Relaxed structures from a DFT study of these cases, among others:
- the reaction HF(g) → HF(surface, split or whole) on a rearranged form of amorphous HfO2 with F, after adsorbing 0.8 HF per nm²
- the removal of one surface atom as HfF4(g) on a rearranged form of amorphous HfO2 with F, after adsorbing 0.8 HF per nm²
- the reaction HF(g) → HF(surface, split or whole) on a rearranged form of amorphous HfO2 with F, after adsorbing 1.7 HF per nm²
- the removal of one surface atom as HfF4(g) on a rearranged form of amorphous HfO2 with F, after adsorbing 1.7 HF per nm²
- the removal of one surface atom as H2O(g) on a rearranged form of amorphous HfO2 with F, after adsorbing 1.7 HF per nm²
- the reaction HF(g) → HF(surface, split or whole) on a rearranged form of amorphous HfO2 with F, after adsorbing 3.3 HF per nm²
- the removal of one surface atom as HfF4(g) on a rearranged form of amorphous HfO2 with F, after adsorbing 3.3 HF per nm²
- the removal of one surface atom as H2O(g) on a rearranged form of amorphous HfO2 with F, after adsorbing 3.3 HF per nm²

They can include metastable forms and reference structures, such as a clean host or a free molecule. Learned potentials proposed many of the starting structures, and made any amorphous part.

The starting surface (F8H6Hf28O55), relaxed in r2SCAN+rVV10 with the first 49 atoms held:
97
Lattice="11.0452 0 0 -0.3012 10.8186 0 0 0 32" pbc="T T F"
H 3.936 6.808 2
O 4.147 7.473 2.655
H 0.503 1.544 3.021
H 2.618 3.776 3.005
O 1.034 0.885 3.479
O 1.971 3.436 3.627
H 6.892 8.544 3.691
O 1.544 9.102 3.87
O 9.528 8.735 4.066
Hf 3.057 7.979 4.209
H 4.377 10.627 4.22
O 2.018 6.307 4.3
O 4.565 9.685 4.311
O 6.901 8.257 4.61
Hf -0.088 9.996 4.559
O 10.165 4.413 4.75
Hf 2.333 1.742 4.914
O 4.261 1.958 4.916
Hf 1.026 4.792 4.981
H 6.879 6.044 4.958
O 9.872 0.572 5.287
O 6.962 5.309 5.578
O 7.571 2.533 5.751
Hf 8.725 8.243 5.782
O 1.72 0.124 5.932
Hf 5.617 9.168 6.042
O 1.548 3.061 6.13
Hf 8.717 4.309 6.109
O 3.958 7.954 6.117
Hf 5.618 2.347 6.356
O 9.403 6.454 6.389
O 10.53 9.066 6.431
O 5.564 0.263 6.567
Hf 8.797 1.012 6.78
O 7.66 9.826 6.836
O 0.983 5.385 6.872
O 5.046 4.194 6.951
O 6.887 7.56 6.973
O 9.74 2.813 7.215
Hf 6.206 5.764 7.69
O 1.466 8.172 7.661
Hf 0.733 10.249 7.7
Hf -0.152 6.857 7.828
Hf 0.517 3.438 7.92
O 7.726 4.499 7.956
O 4.279 2.079 8.061
O 6.846 1.814 8.203
Hf 3.387 7.977 8.179
O 5.192 9.052 8.168
O 10.047 0.158 8.23
O 1.038 1.487 8.36
O 4.196 6.117 8.37
Hf 5.167 0.317 8.63
O 10.303 5.039 8.633
O 2.825 10.219 8.559
O 9.342 8.111 8.723
Hf 7.333 8.745 8.75
Hf 4.114 3.976 8.898
O 2.136 4.033 9.129
O 6.667 6.944 9.407
Hf 7.566 3.062 9.537
O 6.663 10.535 9.462
O 5.954 4.486 9.75
O 0.475 9.841 9.823
Hf 10.852 1.033 10.022
O 0.312 6.936 9.969
O 8.924 1.667 10.141
O 0.008 3.142 10.222
O 2.879 8.094 10.161
O 4.501 0.212 10.6
Hf 10.235 5.163 10.625
Hf 9.888 8.534 10.707
Hf 2.343 10.253 10.653
O 3.915 2.905 10.753
O 7.877 8.941 10.784
O 6.621 1.958 10.967
O 8.384 4.324 10.952
Hf 7.095 5.908 11.026
Hf 7.921 0.174 11.137
O 1.681 1.259 11.074
Hf 1.918 3.431 11.111
O 3.173 5.384 11.226
O 8.994 6.697 11.248
O 9.637 10.538 11.409
Hf 1.874 6.947 11.47
O 0.764 5.079 11.82
Hf 4.932 1.68 11.966
F 0.067 7.905 12.268
F 2.17 9.077 12.264
O 5.827 6.003 12.477
F 6.585 0.201 12.684
F 2.709 3.527 13.048
F 3.738 0.659 13.11
Hf 4.176 5.137 13.064
F 5.288 3.349 13.153
F 2.825 6.745 13.303
F 4.193 5.254 14.959

The surface at one coverage (F9H7Hf28O55), relaxed in r2SCAN+rVV10 with the first 49 atoms held:
99
Lattice="11.0452 0 0 -0.3012 10.8186 0 0 0 32" pbc="T T F"
H 3.936 6.808 2
O 4.147 7.473 2.655
H 0.503 1.544 3.021
H 2.618 3.776 3.005
O 1.034 0.885 3.479
O 1.971 3.436 3.627
H 6.892 8.544 3.691
O 1.544 9.102 3.87
O 9.528 8.735 4.066
Hf 3.057 7.979 4.209
H 4.377 10.627 4.22
O 2.018 6.307 4.3
O 4.565 9.685 4.311
O 6.901 8.257 4.61
Hf -0.088 9.996 4.559
O 10.165 4.413 4.75
Hf 2.333 1.742 4.914
O 4.261 1.958 4.916
Hf 1.026 4.792 4.981
H 6.879 6.044 4.958
O 9.872 0.572 5.287
O 6.962 5.309 5.578
O 7.571 2.533 5.751
Hf 8.725 8.243 5.782
O 1.72 0.124 5.932
Hf 5.617 9.168 6.042
O 1.548 3.061 6.13
Hf 8.717 4.309 6.109
O 3.958 7.954 6.117
Hf 5.618 2.347 6.356
O 9.403 6.454 6.389
O 10.53 9.066 6.431
O 5.564 0.263 6.567
Hf 8.797 1.012 6.78
O 7.66 9.826 6.836
O 0.983 5.385 6.872
O 5.046 4.194 6.951
O 6.887 7.56 6.973
O 9.74 2.813 7.215
Hf 6.206 5.764 7.69
O 1.466 8.172 7.661
Hf 0.733 10.249 7.7
Hf -0.152 6.857 7.828
Hf 0.517 3.438 7.92
O 7.726 4.499 7.956
O 4.279 2.079 8.061
O 6.846 1.814 8.203
Hf 3.387 7.977 8.179
O 5.192 9.052 8.168
O 10.035 0.145 8.238
O 1.02 1.481 8.347
O 4.193 6.116 8.36
Hf 5.156 0.31 8.615
O 10.302 5.045 8.614
O 2.812 10.222 8.581
O 9.341 8.115 8.729
Hf 7.338 8.743 8.744
Hf 4.118 3.991 8.905
O 2.141 3.981 9.119
O 6.71 6.914 9.407
O 6.676 10.538 9.444
Hf 7.536 3.071 9.545
O 5.94 4.503 9.725
O 0.485 9.846 9.855
Hf 10.838 1.036 10.009
O 0.301 6.946 9.959
O 8.903 1.673 10.148
O -0.012 3.152 10.199
O 2.915 8.081 10.172
O 4.539 0.165 10.561
Hf 10.218 5.174 10.597
Hf 9.887 8.543 10.71
Hf 2.353 10.268 10.736
O 7.863 8.937 10.79
O 3.949 2.923 10.873
O 8.39 4.351 10.888
O 1.654 1.288 11.041
O 6.596 1.952 10.998
Hf 7.91 0.172 11.125
Hf 1.893 3.435 11.098
O 3.187 5.342 11.106
Hf 7.073 5.938 11.068
O 8.96 6.701 11.265
O 9.621 10.541 11.409
Hf 1.879 6.912 11.452
O 0.753 5.082 11.782
Hf 4.932 1.584 11.988
H 5.077 7.573 12.064
O 5.474 6.705 12.195
F 0.035 7.872 12.264
F 2.149 8.953 12.275
F 6.241 4.522 12.407
F 6.527 0.126 12.672
F 3.47 0.401 12.74
Hf 4.269 4.97 12.89
F 2.575 3.702 13.069
F 2.857 6.572 13.238
F 4.848 2.924 13.513
F 4.556 5.374 14.714

The starting surface (F8H6Hf28O55), relaxed in r2SCAN+rVV10 with the first 49 atoms held:
97
Lattice="11.0452 0 0 -0.3012 10.8186 0 0 0 32" pbc="T T F"
H 3.936 6.808 2
O 4.147 7.473 2.655
H 0.503 1.544 3.021
H 2.618 3.776 3.005
O 1.034 0.885 3.479
O 1.971 3.436 3.627
H 6.892 8.544 3.691
O 1.544 9.102 3.87
O 9.528 8.735 4.066
Hf 3.057 7.979 4.209
H 4.377 10.627 4.22
O 2.018 6.307 4.3
O 4.565 9.685 4.311
O 6.901 8.257 4.61
Hf -0.088 9.996 4.559
O 10.165 4.413 4.75
Hf 2.333 1.742 4.914
O 4.261 1.958 4.916
Hf 1.026 4.792 4.981
H 6.879 6.044 4.958
O 9.872 0.572 5.287
O 6.962 5.309 5.578
O 7.571 2.533 5.751
Hf 8.725 8.243 5.782
O 1.72 0.124 5.932
Hf 5.617 9.168 6.042
O 1.548 3.061 6.13
Hf 8.717 4.309 6.109
O 3.958 7.954 6.117
Hf 5.618 2.347 6.356
O 9.403 6.454 6.389
O 10.53 9.066 6.431
O 5.564 0.263 6.567
Hf 8.797 1.012 6.78
O 7.66 9.826 6.836
O 0.983 5.385 6.872
O 5.046 4.194 6.951
O 6.887 7.56 6.973
O 9.74 2.813 7.215
Hf 6.206 5.764 7.69
O 1.466 8.172 7.661
Hf 0.733 10.249 7.7
Hf -0.152 6.857 7.828
Hf 0.517 3.438 7.92
O 7.726 4.499 7.956
O 4.279 2.079 8.061
O 6.846 1.814 8.203
Hf 3.387 7.977 8.179
O 5.192 9.052 8.168
O 9.941 0.186 8.272
O 0.971 1.496 8.352
O 4.182 6.146 8.362
O 10.299 5.041 8.612
O 2.765 10.194 8.583
Hf 5.161 0.323 8.65
Hf 7.391 8.705 8.744
Hf 4.038 3.962 8.817
O 9.406 8.12 8.823
O 2.049 4.092 9.187
O 6.86 6.837 9.388
O 6.704 10.458 9.517
Hf 7.391 3.179 9.608
O 5.778 4.398 9.658
O 0.409 9.894 9.732
O 0.404 6.854 9.933
Hf 10.734 1.062 10.002
O 2.977 8.089 10.235
O 8.798 1.778 10.34
O -0.045 3.142 10.259
O 3.796 2.724 10.538
O 4.444 0.113 10.55
Hf 10.305 5.13 10.597
O 8.316 4.735 10.749
Hf 10.124 8.613 10.775
Hf 2.224 10.105 10.756
O 7.857 8.665 10.924
O 1.538 1.177 11.027
O 6.405 1.905 10.975
Hf 1.919 3.3 11.13
Hf 7.785 0.231 11.188
Hf 7.492 6.596 11.243
O 3.318 5.161 11.368
Hf 1.913 6.852 11.403
O 9.512 10.514 11.36
O 9.485 6.82 11.622
O 0.855 5.024 11.845
F 5.479 7.114 11.764
Hf 4.633 1.604 11.912
O 0.956 8.608 11.863
F 3.353 0.018 12.64
F 6.43 0.172 12.727
F 5.229 3.51 12.779
Hf 4.642 5.487 12.773
F 2.877 2.643 12.866
F 6.781 5.552 12.91
F 3.183 7.049 13.045
F 4.228 5.27 14.606

The surface at one coverage (F10H8Hf28O55), relaxed in r2SCAN+rVV10 with the first 49 atoms held:
101
Lattice="11.0452 0 0 -0.3012 10.8186 0 0 0 32" pbc="T T F"
H 3.936 6.808 2
O 4.147 7.473 2.655
H 0.503 1.544 3.021
H 2.618 3.776 3.005
O 1.034 0.885 3.479
O 1.971 3.436 3.627
H 6.892 8.544 3.691
O 1.544 9.102 3.87
O 9.528 8.735 4.066
Hf 3.057 7.979 4.209
H 4.377 10.627 4.22
O 2.018 6.307 4.3
O 4.565 9.685 4.311
O 6.901 8.257 4.61
Hf -0.088 9.996 4.559
O 10.165 4.413 4.75
Hf 2.333 1.742 4.914
O 4.261 1.958 4.916
Hf 1.026 4.792 4.981
H 6.879 6.044 4.958
O 9.872 0.572 5.287
O 6.962 5.309 5.578
O 7.571 2.533 5.751
Hf 8.725 8.243 5.782
O 1.72 0.124 5.932
Hf 5.617 9.168 6.042
O 1.548 3.061 6.13
Hf 8.717 4.309 6.109
O 3.958 7.954 6.117
Hf 5.618 2.347 6.356
O 9.403 6.454 6.389
O 10.53 9.066 6.431
O 5.564 0.263 6.567
Hf 8.797 1.012 6.78
O 7.66 9.826 6.836
O 0.983 5.385 6.872
O 5.046 4.194 6.951
O 6.887 7.56 6.973
O 9.74 2.813 7.215
Hf 6.206 5.764 7.69
O 1.466 8.172 7.661
Hf 0.733 10.249 7.7
Hf -0.152 6.857 7.828
Hf 0.517 3.438 7.92
O 7.726 4.499 7.956
O 4.279 2.079 8.061
O 6.846 1.814 8.203
Hf 3.387 7.977 8.179
O 5.192 9.052 8.168
O 9.93 0.183 8.269
O 0.961 1.493 8.348
O 4.208 6.144 8.381
O 2.772 10.165 8.548
O 10.292 5.04 8.611
Hf 5.169 0.299 8.655
O 9.404 8.117 8.824
Hf 7.373 8.751 8.763
Hf 4.048 3.933 8.852
O 2.05 4.072 9.19
O 6.876 6.851 9.395
Hf 7.465 3.214 9.536
O 6.66 10.467 9.59
O 5.822 4.345 9.658
O 0.42 9.892 9.71
O 0.42 6.841 9.925
Hf 10.707 1.063 9.995
O -0.073 3.137 10.236
O 2.985 8.102 10.234
O 8.733 1.722 10.346
O 4.327 0.255 10.495
O 3.8 2.754 10.593
Hf 10.32 5.124 10.601
O 8.327 4.734 10.748
Hf 2.21 10.1 10.72
Hf 10.16 8.587 10.762
O 1.514 1.189 11.021
O 7.9 8.681 10.956
F 6.375 1.979 11.054
Hf 1.918 3.272 11.122
Hf 7.517 6.609 11.245
O 3.331 5.229 11.333
Hf 7.905 0.126 11.351
Hf 1.922 6.849 11.397
O 9.608 10.476 11.351
O 9.507 6.806 11.626
F 5.508 7.173 11.747
O 0.871 5.006 11.84
O 0.96 8.603 11.851
Hf 4.541 1.53 12.047
F 5.742 10.65 12.259
F 5.197 3.626 12.615
F 2.967 10.78 12.634
Hf 4.646 5.562 12.742
F 2.869 2.585 12.906
F 6.794 5.607 12.92
F 8.06 0.998 13.141
F 3.167 7.071 13.064
H 6.551 1.261 13.872
O 5.612 1.544 14.018
H 5.64 2.405 14.453
F 4.272 5.233 14.579

The surface at one coverage (F12H10Hf28O55), relaxed in r2SCAN+rVV10 with the first 49 atoms held:
105
Lattice="11.0452 0 0 -0.3012 10.8186 0 0 0 32" pbc="T T F"
H 3.936 6.808 2
O 4.147 7.473 2.655
H 0.503 1.544 3.021
H 2.618 3.776 3.005
O 1.034 0.885 3.479
O 1.971 3.436 3.627
H 6.892 8.544 3.691
O 1.544 9.102 3.87
O 9.528 8.735 4.066
Hf 3.057 7.979 4.209
H 4.377 10.627 4.22
O 2.018 6.307 4.3
O 4.565 9.685 4.311
O 6.901 8.257 4.61
Hf -0.088 9.996 4.559
O 10.165 4.413 4.75
Hf 2.333 1.742 4.914
O 4.261 1.958 4.916
Hf 1.026 4.792 4.981
H 6.879 6.044 4.958
O 9.872 0.572 5.287
O 6.962 5.309 5.578
O 7.571 2.533 5.751
Hf 8.725 8.243 5.782
O 1.72 0.124 5.932
Hf 5.617 9.168 6.042
O 1.548 3.061 6.13
Hf 8.717 4.309 6.109
O 3.958 7.954 6.117
Hf 5.618 2.347 6.356
O 9.403 6.454 6.389
O 10.53 9.066 6.431
O 5.564 0.263 6.567
Hf 8.797 1.012 6.78
O 7.66 9.826 6.836
O 0.983 5.385 6.872
O 5.046 4.194 6.951
O 6.887 7.56 6.973
O 9.74 2.813 7.215
Hf 6.206 5.764 7.69
O 1.466 8.172 7.661
Hf 0.733 10.249 7.7
Hf -0.152 6.857 7.828
Hf 0.517 3.438 7.92
O 7.726 4.499 7.956
O 4.279 2.079 8.061
O 6.846 1.814 8.203
Hf 3.387 7.977 8.179
O 5.192 9.052 8.168
O 9.993 0.174 8.227
O 4.162 6.135 8.317
O 0.993 1.508 8.354
O 2.774 10.193 8.522
Hf 5.288 0.323 8.656
O 10.334 5.059 8.665
Hf 3.955 3.922 8.761
O 9.391 8.091 8.79
Hf 7.328 8.697 8.81
O 2.025 4.043 9.201
O 6.782 6.826 9.455
Hf 7.51 3.128 9.623
O 5.777 4.389 9.581
O 6.706 10.444 9.615
O 0.439 9.847 9.733
Hf 10.734 1.022 9.977
O 0.451 6.898 9.994
O 8.832 1.755 10.23
O 2.946 8.182 10.228
O -0.052 3.119 10.31
O 4.378 0.327 10.432
H 5.605 4.725 10.493
Hf 10.361 5.121 10.643
Hf 2.32 10.179 10.616
O 3.865 2.958 10.662
Hf 10.041 8.574 10.702
O 8.359 4.721 10.762
F 3.504 5.597 10.874
O 7.93 8.596 10.91
O 1.542 1.16 10.993
O 6.453 2.052 11.031
Hf 1.926 3.166 11.163
O 9.548 10.475 11.283
Hf 7.848 0.365 11.409
Hf 7.498 6.599 11.368
Hf 2.03 6.815 11.377
O 9.541 6.787 11.649
O 1.059 5.001 11.797
F 5.556 7.519 11.92
Hf 4.703 1.596 12.026
F 6.002 5.12 11.959
O 0.933 8.626 12
F 5.777 10.778 12.425
F 3.042 10.701 12.537
F 2.862 2.469 12.859
H 0.95 8.917 12.92
F 3.161 7.315 13.01
F 8.392 1.167 13.078
F 7.226 6.629 13.44
F 3.69 4.923 13.508
Hf 5.034 6.301 13.501
F 5.424 2.374 13.69
H 5.71 3.768 14.377
O 5.926 4.686 14.696
H 6.87 4.723 14.882
F 5.012 7.346 15.072

The surface at one coverage (F14H12Hf28O55), relaxed in r2SCAN+rVV10 with the first 49 atoms held:
109
Lattice="11.0452 0 0 -0.3012 10.8186 0 0 0 32" pbc="T T F"
H 3.936 6.808 2
O 4.147 7.473 2.655
H 0.503 1.544 3.021
H 2.618 3.776 3.005
O 1.034 0.885 3.479
O 1.971 3.436 3.627
H 6.892 8.544 3.691
O 1.544 9.102 3.87
O 9.528 8.735 4.066
Hf 3.057 7.979 4.209
H 4.377 10.627 4.22
O 2.018 6.307 4.3
O 4.565 9.685 4.311
O 6.901 8.257 4.61
Hf -0.088 9.996 4.559
O 10.165 4.413 4.75
Hf 2.333 1.742 4.914
O 4.261 1.958 4.916
Hf 1.026 4.792 4.981
H 6.879 6.044 4.958
O 9.872 0.572 5.287
O 6.962 5.309 5.578
O 7.571 2.533 5.751
Hf 8.725 8.243 5.782
O 1.72 0.124 5.932
Hf 5.617 9.168 6.042
O 1.548 3.061 6.13
Hf 8.717 4.309 6.109
O 3.958 7.954 6.117
Hf 5.618 2.347 6.356
O 9.403 6.454 6.389
O 10.53 9.066 6.431
O 5.564 0.263 6.567
Hf 8.797 1.012 6.78
O 7.66 9.826 6.836
O 0.983 5.385 6.872
O 5.046 4.194 6.951
O 6.887 7.56 6.973
O 9.74 2.813 7.215
Hf 6.206 5.764 7.69
O 1.466 8.172 7.661
Hf 0.733 10.249 7.7
Hf -0.152 6.857 7.828
Hf 0.517 3.438 7.92
O 7.726 4.499 7.956
O 4.279 2.079 8.061
O 6.846 1.814 8.203
Hf 3.387 7.977 8.179
O 5.192 9.052 8.168
O 9.992 0.161 8.213
O 1.016 1.48 8.323
O 4.167 6.152 8.335
O 2.78 10.161 8.577
Hf 5.267 0.329 8.666
Hf 3.966 3.928 8.749
O 10.365 5.101 8.725
O 9.418 8.097 8.79
Hf 7.359 8.709 8.798
O 2.056 4.052 9.154
O 6.773 6.863 9.426
Hf 7.499 3.153 9.598
O 5.771 4.432 9.582
O 6.712 10.465 9.623
O 0.441 9.863 9.72
Hf 10.737 1.027 9.941
O -0.02 3.093 10.145
O 0.478 6.939 10.142
O 8.836 1.772 10.152
O 3.138 8.196 10.366
O 4.411 0.311 10.477
H 5.597 4.774 10.491
O 3.891 2.977 10.634
O 8.263 4.77 10.696
Hf 10.299 5.059 10.739
Hf 10.072 8.571 10.717
Hf 2.28 10.265 10.687
H 4 8.046 10.807
O 7.954 8.623 10.877
O 1.536 1.179 11.005
O 6.456 2.064 10.993
F 3.372 5.661 11.002
Hf 1.93 3.196 11.102
Hf 7.861 0.396 11.339
Hf 7.487 6.626 11.34
O 9.538 10.514 11.29
O 9.504 6.785 11.647
Hf 1.846 6.766 11.749
O 1.021 4.875 11.776
F 5.554 7.642 11.767
O 1 8.89 11.931
Hf 4.715 1.663 12.028
F 5.927 5.233 11.97
F 6.216 0.066 12.523
F 9.819 3.627 12.546
F 3.383 0.015 12.59
H 9.238 2.797 12.659
F 8.549 1.648 12.826
F 2.9 2.581 12.825
F 3.37 7.693 12.897
H 0.982 8.996 12.893
F 7.174 6.787 13.386
F 0.943 6.867 13.447
Hf 4.997 6.517 13.47
F 5.464 2.519 13.638
F 3.508 5.283 13.555
H 5.632 3.944 14.361
O 5.792 4.863 14.697
H 6.708 4.916 14.992
F 5.112 7.565 15.031

The surface at one coverage (F14H12Hf28O55), relaxed in r2SCAN+rVV10 with the first 49 atoms held:
109
Lattice="11.0452 0 0 -0.3012 10.8186 0 0 0 32" pbc="T T F"
H 3.936 6.808 2
O 4.147 7.473 2.655
H 0.503 1.544 3.021
H 2.618 3.776 3.005
O 1.034 0.885 3.479
O 1.971 3.436 3.627
H 6.892 8.544 3.691
O 1.544 9.102 3.87
O 9.528 8.735 4.066
Hf 3.057 7.979 4.209
H 4.377 10.627 4.22
O 2.018 6.307 4.3
O 4.565 9.685 4.311
O 6.901 8.257 4.61
Hf -0.088 9.996 4.559
O 10.165 4.413 4.75
Hf 2.333 1.742 4.914
O 4.261 1.958 4.916
Hf 1.026 4.792 4.981
H 6.879 6.044 4.958
O 9.872 0.572 5.287
O 6.962 5.309 5.578
O 7.571 2.533 5.751
Hf 8.725 8.243 5.782
O 1.72 0.124 5.932
Hf 5.617 9.168 6.042
O 1.548 3.061 6.13
Hf 8.717 4.309 6.109
O 3.958 7.954 6.117
Hf 5.618 2.347 6.356
O 9.403 6.454 6.389
O 10.53 9.066 6.431
O 5.564 0.263 6.567
Hf 8.797 1.012 6.78
O 7.66 9.826 6.836
O 0.983 5.385 6.872
O 5.046 4.194 6.951
O 6.887 7.56 6.973
O 9.74 2.813 7.215
Hf 6.206 5.764 7.69
O 1.466 8.172 7.661
Hf 0.733 10.249 7.7
Hf -0.152 6.857 7.828
Hf 0.517 3.438 7.92
O 7.726 4.499 7.956
O 4.279 2.079 8.061
O 6.846 1.814 8.203
Hf 3.387 7.977 8.179
O 5.192 9.052 8.168
O 9.974 0.159 8.241
O 0.981 1.478 8.32
O 4.181 6.133 8.318
O 2.811 10.204 8.511
Hf 5.238 0.306 8.629
O 10.351 5.068 8.695
Hf 3.958 3.907 8.813
O 9.378 8.097 8.785
Hf 7.326 8.721 8.79
O 2.041 3.99 9.216
O 6.768 6.867 9.447
Hf 7.617 3.161 9.534
O 5.82 4.325 9.585
O 6.672 10.476 9.603
O 0.469 9.833 9.712
Hf 10.757 1.028 9.971
O 0.449 6.935 10.002
O 8.803 1.673 10.231
O -0.055 3.098 10.22
O 2.994 8.2 10.203
O 4.413 0.382 10.441
H 5.681 4.639 10.51
O 8.29 4.795 10.64
Hf 2.346 10.176 10.597
Hf 10.347 5.112 10.735
Hf 10.088 8.56 10.678
O 3.86 2.954 10.761
F 3.6 5.648 10.847
O 1.601 1.118 10.935
O 7.929 8.692 10.911
O 6.538 2.224 11.224
Hf 1.876 3.117 11.271
Hf 7.485 6.616 11.346
Hf 2.078 6.816 11.343
O 9.649 10.457 11.33
Hf 7.946 0.15 11.37
O 9.509 6.825 11.63
O 1.154 5.048 11.711
F 5.546 7.516 11.894
H 6.996 2.532 12.029
F 6.05 5.112 11.968
O 0.987 8.638 11.973
Hf 4.63 1.547 12.1
F 5.813 10.755 12.366
F 3.079 10.633 12.542
F 9.847 4.162 12.601
H 10.663 3.387 12.84
F 0.494 2.694 12.869
H 1.002 8.933 12.893
F 8.316 1.19 12.97
F 2.949 2.344 12.953
F 3.168 7.287 13.014
F 7.218 6.679 13.422
F 3.736 4.874 13.482
Hf 5.039 6.293 13.485
F 5.552 2.361 13.657
H 5.776 3.787 14.396
O 5.979 4.709 14.697
H 6.926 4.769 14.861
F 4.998 7.332 15.059

The surface at one coverage (F16H14Hf28O55), relaxed in r2SCAN+rVV10 with the first 49 atoms held:
113
Lattice="11.0452 0 0 -0.3012 10.8186 0 0 0 32" pbc="T T F"
H 3.936 6.808 2
O 4.147 7.473 2.655
H 0.503 1.544 3.021
H 2.618 3.776 3.005
O 1.034 0.885 3.479
O 1.971 3.436 3.627
H 6.892 8.544 3.691
O 1.544 9.102 3.87
O 9.528 8.735 4.066
Hf 3.057 7.979 4.209
H 4.377 10.627 4.22
O 2.018 6.307 4.3
O 4.565 9.685 4.311
O 6.901 8.257 4.61
Hf -0.088 9.996 4.559
O 10.165 4.413 4.75
Hf 2.333 1.742 4.914
O 4.261 1.958 4.916
Hf 1.026 4.792 4.981
H 6.879 6.044 4.958
O 9.872 0.572 5.287
O 6.962 5.309 5.578
O 7.571 2.533 5.751
Hf 8.725 8.243 5.782
O 1.72 0.124 5.932
Hf 5.617 9.168 6.042
O 1.548 3.061 6.13
Hf 8.717 4.309 6.109
O 3.958 7.954 6.117
Hf 5.618 2.347 6.356
O 9.403 6.454 6.389
O 10.53 9.066 6.431
O 5.564 0.263 6.567
Hf 8.797 1.012 6.78
O 7.66 9.826 6.836
O 0.983 5.385 6.872
O 5.046 4.194 6.951
O 6.887 7.56 6.973
O 9.74 2.813 7.215
Hf 6.206 5.764 7.69
O 1.466 8.172 7.661
Hf 0.733 10.249 7.7
Hf -0.152 6.857 7.828
Hf 0.517 3.438 7.92
O 7.726 4.499 7.956
O 4.279 2.079 8.061
O 6.846 1.814 8.203
Hf 3.387 7.977 8.179
O 5.192 9.052 8.168
O 9.923 0.173 8.262
O 0.954 1.467 8.313
O 4.188 6.131 8.42
O 2.769 10.17 8.532
Hf 5.192 0.3 8.636
O 10.396 5.11 8.73
O 9.427 8.102 8.715
Hf 7.412 8.787 8.771
Hf 4.097 3.925 8.866
O 2.134 3.947 9.141
O 6.921 6.902 9.349
Hf 7.523 3.147 9.513
O 5.935 4.476 9.682
O 6.539 10.491 9.664
O 0.36 9.883 9.76
Hf 10.713 1.076 9.941
O -0.055 3.109 10.15
O 0.393 7.007 10.246
O 8.743 1.6 10.3
O 2.929 8.132 10.252
O 4.299 0.437 10.434
Hf 2.296 10.181 10.611
O 8.148 9.122 10.713
O 3.885 3.037 10.771
O 8.395 4.383 10.84
Hf 10.349 5.147 10.775
Hf 10.064 8.518 10.777
O 1.576 1.129 10.927
F 6.349 2.047 10.965
Hf 1.881 3.133 11.136
Hf 7.204 6.023 11.106
O 9.093 6.719 11.123
Hf 7.807 0.126 11.406
F 5.495 7.379 11.351
O 1.286 5.033 11.518
Hf 2.014 6.941 11.63
F 9.781 10.727 11.609
F 1.179 8.909 11.953
Hf 4.561 1.595 12.096
F 3.633 5.762 12.087
O 5.995 0.026 12.41
F 5.934 5.057 12.463
F 3.024 10.789 12.596
O 0.379 2.669 12.815
F 9.955 8.477 12.831
F 10.138 4.817 12.851
F 7.998 1.784 12.98
F 2.937 2.532 12.97
F 7.195 6.943 13.047
H 5.444 10.086 12.964
H 10.844 3.426 13.081
F 3.275 7.858 13.095
H 7.097 2.101 13.284
Hf 5.084 6.832 13.306
H 8.704 9.289 13.311
H 0.137 5.984 13.392
O 0.709 6.793 13.39
O 7.93 9.898 13.351
F 5.756 2.425 13.488
H 0.086 7.548 13.496
H 0.771 2.266 13.596
H 7.198 9.389 13.741
F 5.556 8.627 14.004
F 4.728 5.905 14.921
